Compound	Symmetry	System	Theory	Remark	Result	experimental value
Sc₂Si	P3̄m1	-	r2SCAN+D3(BJ)	-	V/N 24 Å3/atom	-
V₂S₅	C2/c	-	HSE06	-	theoretical band gap E_g 1.0 eV	-
Sc₂Pd₂HgAu	Amm2	-	r2SCAN	-	DOS within ~0.2 eV of E_F 0.433 states/eV per atom	-
Zr2MoC	P-6m2	-	LDA	-	DOS within ~0.2 eV of E_F 1.038 states/eV per atom	-
K3RbS2	P-4m2	at 0.5 GPa	r2SCAN	without LO-TO splitting	ω_max(Γ) 193 1/cm	-
Zr₂VAuN	P4/mmm	-	PBEsol	without LO-TO splitting	ω_max(Γ) 716 1/cm	-
Rb2SCl4IBr	I4mm	-	HSE06	without LO-TO splitting	ω_max(Γ) 340 1/cm	-
Sc2FeRuIn2	Amm2	+3.6% uniaxial strain along [100]	SOGGA	-	elastic strain energy 11.25 meV atom⁻¹; uniaxial tensile stress (negative in compression) 5.911 GPa	-
LuRuIn₅	P4/mmm	-	WC	-	DOS within ~0.2 eV of E_F 0.399 states/eV per atom	-
BaSrCa2O2Te2	P3m1	-	PBEsol	-	ε_s 12	-
Hg3In3As2PSe3	Cm	+4.5% biaxial strain in the (010) plane, other dimensions held	PET-MAD-S 1.6 (machine-learned potential)	-	elastic strain energy 41.81 meV atom⁻¹; average in-plane normal stress (+ tensile, − compressive) 4.715 GPa	-
Zn₂Cu₃Ge	R3̄m	-	SG4	-	V/N 13 Å3/atom	-
InGaSb	P63/mmc	-	TM	-	V/N 23 Å3/atom	-
Ba₂CaZn₃O₃S₃	R3	-4.5% (0001) biaxial strain	PBEsol	without LO-TO splitting	ω_max(Γ) 550 1/cm	-
c-BN	-	+3% shear, axes [110] and [001]	PBEsol	-	elastic strain energy 7.519 meV atom⁻¹; shearing stress 13.68 GPa	-
Rb2CaCl2I2	I4/mmm	-1% biaxial strain in the (001) plane	PET-MAD-S 1.6 (machine-learned potential)	-	V/N 38 Å3/atom	-
2H-VSe2	P63/mmc	-	r2SCAN+rVV10	-	V/N 21 Å3/atom	-
NaLa2C3O9F	P-6m2	-	HSE06	-	theoretical band gap E_g 6.0 eV	-
FrInO₂	I4̄2d	-	PBEsol	without LO-TO splitting	ω_max(Γ) 657 1/cm	-
YCuZn	C2/m	-	r2SCAN+rVV10	-	heat of formation -0.3 eV atom⁻¹	-
Pr₂Cu₂GeSn	P6̄m2	-	PBEsol	-	V/N 21 Å3/atom	-
LiSrSb	P6̄m2	-	PBEsol+D3	doubtful: the gap is so narrow that the bands may be inverted	average electron effective mass 0.61 m_0	-
Ca₂MgTe₂S	Immm	-	BEEF-vdW	-	heat of formation -1.5 eV atom⁻¹	-
zinc-blende CdTe	F4̄3m	at a pressure of 4 GPa	PBEsol	-	bulk modulus K 60 GPa	CdTe (zincblende, F-43m) at ambient pressure: bulk modulus 42.4 GPa
ordered In₀.₅Al₀.₅N	P3m1	-	DSH	-	theoretical minimum direct band gap 1.916 eV	In0.5Al0.5N (alloy, wurtzite, P63mc): optical gap 2.56 eV (film, sputtered on sapphire, degenerate n-type 10^20-10^21 cm-3, Burstein-Moss shifted)
TiMo5CuAg	Pmm2	-	HSE06	doubtful: it includes the strain energy of another functional's geometry	heat of formation 0.3 eV atom⁻¹	-
BaPdAlSi₂	I4̄m2	-	r2SCAN	-	electron-phonon resistivity at 300 K 35 uOhm cm	-
TiMo₂NbC₄	Pmm2	-	PBEsol	-	DOS within ~0.2 eV of E_F 0.420 states/eV per atom; G_Hill 201.7 GPa; Young's modulus (Voigt–Reuss–Hill average) 502.2 GPa; Poisson's ratio ν_H in the Hill approximation 0.245; v_L (polycrystal) 8.812 km/s; S-wave velocity of the polycrystalline material 5.122 km/s	-
BaTl₂Te₄	P4/nbm	-	PET-OMAD-S (machine-learned potential)	without LO-TO splitting	ω_max(Γ) 150 1/cm	-
SrMgAg₂	R3̄m	-	HSE06	-	DOS within ~0.2 eV of E_F 0.421 states/eV per atom; mean Fermi speed 8.556 10⁵ m/s; G_Hill 16.80 GPa; Young's modulus (Voigt–Reuss–Hill average) 43.06 GPa; stiffness matrix element C11 70.18 GPa; stiffness matrix element C12 30.80 GPa	-
BaCaAuAg	F-43m	-	HSE06	-	theoretical band gap E_g 0.0 eV	-
Cu2YGaS4	I-4	-	LDA	-	heat of formation -1.0 eV atom⁻¹	-